We ran DFT-HSE06 on an Y interstitial in diamond cubic silicon in Fd3̄m (charge +2, spin 1/2, about C3v symmetry, nucleus: Si with 4 Si at 2.33 to 2.54 Å and 1 Y at 2.87 Å, 2.87 Å from the atom with the most spin, mean of 3 alike) (remark: the isotropic part lacks core polarization) and found that its ²⁹Si isotropic hf coupling (A_xx + A_yy + A_zz)/3 is -6.97 MHz and its axial spin-dipolar term b of the ²⁹Si A-tensor (A∥ = a_iso + 2b) is -8.53 MHz.